Calculated properties

According to GGA-PBEsol, Ti3CN2 (space group C2/m) (C2/m order) has an atomic volume of 9 Å³ per atom.
According to r²SCAN, In2AlAsSb2 (space group P3m1) (+3% biaxial strain in the (0001) plane) (remark: without LO-TO splitting) has a highest phonon wavenumber at q = 0 (without LO–TO splitting) of 312 cm-1.
According to vdW-DF, 24R-CSi has an electron band mass of 0.48 m_0. In the lab, CSi (alpha, wurtzite, P63mc) shows an electron mass of 0.6 m_e (300 K).
According to PW91, AgMo (space group Cmmm) (remark: doubtful: it relaxed to a cell whose proportions differ from the given one's by over 8%) has a mean density of states in a window of roughly ±0.2 eV centred on E_F of 0.730 states/eV per atom and an average v_F of 5.279 10⁵ m/s.